DFT results

[PBE] InAlN2 (space group R3m): C33 = 329.4 GPa, C44 = 61.45 GPa, Poisson's ratio νH in the Hill approximation = 0.287, empirical Vickers hardness estimate = 11.26 GPa, isotropic aggregate VP = 6.851 km s⁻¹, shear sound speed (polycrystalline) = 3.742 km s⁻¹
[LDA] AsI3 (space group P-31m): C33 = 20.16 GPa, C44 = 2.01 GPa, Poisson's ratio νH in the Hill approximation = 0.297, isotropic aggregate VP = 2.058 km s⁻¹, shear sound speed (polycrystalline) = 1.106 km s⁻¹, Debye temperature (elastic) = 111.8 K
[GFN1-xTB (tight binding)] B3SbN2As2 (space group P3m1, trigonal): C33 = 223.1 GPa, C44 = 12.33 GPa, Poisson's ratio νH in the Hill approximation = 0.376
[r²SCAN] NaBiO3 (space group R3c, rhombohedral): C33 = 160.2 GPa, C44 = 75.24 GPa, Poisson's ratio νH in the Hill approximation = 0.255, isotropic aggregate VP = 5.229 km s⁻¹, shear sound speed (polycrystalline) = 2.998 km s⁻¹, Debye temperature (elastic) = 419.9 K
[r²SCAN] ordered Si0.75Ge0.25 (space group P-4m2, tetragonal): C33 = 158.2 GPa, C44 = 78.45 GPa, Poisson's ratio νH in the Hill approximation = 0.213, empirical Vickers hardness estimate = 9.887 GPa, isotropic aggregate VP = 7.559 km s⁻¹, shear sound speed (polycrystalline) = 4.567 km s⁻¹
[PW91] wurtzite CdTe (space group P63mc, hexagonal): C33 = 64.68 GPa, C44 = 11.33 GPa, Poisson's ratio νH in the Hill approximation = 0.334, isotropic aggregate VP = 3.117 km s⁻¹, shear sound speed (polycrystalline) = 1.556 km s⁻¹, Debye temperature (elastic) = 157.8 K; vs measured: CdTe (F-43m): Poisson's ratio = 0.4, longitudinal speed of sound = 3.08 km/s, Debye temperature = 162.7 K (single crystal, from elastic constants); CdTe (zincblende, F-43m): transverse speed of sound = 1.7 km/s (300 K)
[PBE] WZ AlAs: C33 = 141.3 GPa, C44 = 31.70 GPa
[r²SCAN] wurtzite BeS (space group P63mc): C33 = 224.7 GPa, C44 = 57.30 GPa
[r²SCAN] GaAl2As2Sb (space group P3m1): C33 = 136.8 GPa, C44 = 35.02 GPa, Poisson's ratio νH in the Hill approximation = 0.247, empirical Vickers hardness estimate = 5.976 GPa, isotropic aggregate VP = 5.189 km s⁻¹, shear sound speed (polycrystalline) = 3.008 km s⁻¹
[PBEsol] Ba2HfZrO6 (space group P4/mmm): C33 = 334.7 GPa, C44 = 91.89 GPa
[PBE] Al2O3 (space group R-3, rhombohedral): C33 = 328.9 GPa, C44 = 88.06 GPa, Poisson's ratio νH in the Hill approximation = 0.229, isotropic aggregate VP = 9.810 km s⁻¹, shear sound speed (polycrystalline) = 5.817 km s⁻¹, Debye temperature (elastic) = 915.0 K; vs measured: Al2O3 (R-3c): longitudinal speed of sound = 10700 m/s (ceramic, 293 K, 99.8% Al2O3, 0.2% MgO, 96% dense); Al2O3 (phase not stated): Poisson's ratio = 0.233 (polycrystal, 298 K), Debye temperature = 923 K; Al2O3 (α-Al2O3, R-3c): transverse speed of sound = 6.336 km/s (300 K, adiabatic, Hill average of single-crystal constants, ultrasonic pulse)
[r2SCAN+D3(BJ)] ordered Ga0.5Al0.5P (space group P-4m2, tetragonal): C33 = 141.7 GPa, C44 = 68.98 GPa, Poisson's ratio νH in the Hill approximation = 0.258, empirical Vickers hardness estimate = 8.118 GPa, isotropic aggregate VP = 7.130 km s⁻¹, shear sound speed (polycrystalline) = 4.074 km s⁻¹
[rev-vdW-DF2] PbSnO2 (space group P4mm, tetragonal): C33 = 28.84 GPa, C44 = 23.05 GPa, Poisson's ratio νH in the Hill approximation = 0.269
[PBEsol] TiV2N3 (space group I4/mmm): C33 = 593.3 GPa, C44 = 118.5 GPa, Poisson's ratio νH in the Hill approximation = 0.275, isotropic aggregate VP = 9.462 km s⁻¹, shear sound speed (polycrystalline) = 5.269 km s⁻¹, Debye temperature (elastic) = 847.4 K
[rev-vdW-DF2] WTe2 (space group R3m, rhombohedral): C33 = 40.76 GPa, C44 = 16.94 GPa, Poisson's ratio νH in the Hill approximation = 0.205
[rev-vdW-DF2] K3BaSe2Cl (space group P4/mmm, tetragonal): C33 = 56.27 GPa, C44 = 5.59 GPa, Poisson's ratio νH in the Hill approximation = 0.268, isotropic aggregate VP = 3.625 km s⁻¹, shear sound speed (polycrystalline) = 2.042 km s⁻¹, Debye temperature (elastic) = 198.4 K